First-principles data

According to r2SCAN + T-matrix and Boltzmann transport, Ti substituting for Si (Ti(Si)) in beta-SiC (charge state 0, 1×10²⁰ defects per cm³) (remark: this method missed its lab check) has an average phonon-defect scattering rate at 2 THz due to force-constant changes only of 0.12 ns⁻¹, an average phonon-defect scattering rate at 3 THz due to force-constant changes only of 0.63 ns⁻¹, an average phonon-defect scattering rate at 4 THz due to force-constant changes only of 2.1 ns⁻¹, an average phonon-defect scattering rate at 6 THz due to force-constant changes only of 15 ns⁻¹, an average phonon-defect scattering rate at 8 THz due to force-constant changes only of 77 ns⁻¹ and an average phonon-defect scattering rate at 12 THz due to force-constant changes only of 26 ns⁻¹.